crystal, space group, system, theory, change in total magnetization of the cell upon insertion of one Ag atom [Bohr magnetons]
Li8Cd4InSn2SbTe16, Pm, interstitial Ag, r2SCAN+rVV10, 0.00